Calculated properties

| crystal | symmetry | functional | ε″ (interband, 0.5 eV) | ε″ (interband, 0.75 eV) | ε″ (interband, 1 eV) | ε″ (interband, 1.25 eV) | ε″ (interband, 1.5 eV) | ε″ (interband, 2 eV) |
|---|---|---|---|---|---|---|---|---|
| Ba3Ag2In | Cmmm | r²SCAN | 50 | 48 | 25 | 16 | 9.1 | 7.5 |